Computed values

Compound	Space group	Case	experiment	Theory	Remark	Surface energy [J/m2]
MgSnN2	Pna21	(120) surface	-	r²SCAN	-	1.8
Ge3Si13	P1	(111) surface	-	r²SCAN	may be polar	1.5
Y3Pd2	R-3	(21-31) surface	-	r2SCAN+rVV10	-	1.2
LiTi4N5	C2/m	(101) surface	-	r²SCAN	-	1.3
La2Ni2O5	C2/c	(011) surface	-	r²SCAN	perhaps lowered by a distortion	1.2
Bi4O3(BO3)2	P21/c	(10-1) surface	-	r2SCAN+rVV10	-	0.7
Ti2InN MAX phase	-	(0001) surface	-	LDA	-	2.1
Zn16SnSi7O40	Cm	(021) surface	-	r²SCAN	may be polar	1.0
monoclinic tridymite (silicon dioxide)	Cc	(201) surface	SiO2 (amorphous): mean surface energy 0.27 J/m² (surface enthalpy)	r²SCAN	may be polar	2.4
NbSeS	P-3m1	(0001) surface	-	r2SCAN+D4	-	0.1
CuPN2	I-42d	(111) surface	-	r2SCAN+rVV10	may be polar	2.0
witherite (BaCO3)	Pnma	(210) surface	-	r2SCAN+rVV10	-	0.6
Hf3ZnO	Cmcm	(001) surface	-	r2SCAN+rVV10	-	2.3
Zn16GeSi16Sb31	C2	(201) surface	-	r²SCAN	-	0.7
Ag2Ga2Se3S	C2	(001) surface	-	r2SCAN+rVV10	-	0.5
antiperovskite Sc3InN	Pm-3m	(110) surface	-	r²SCAN	-	1.9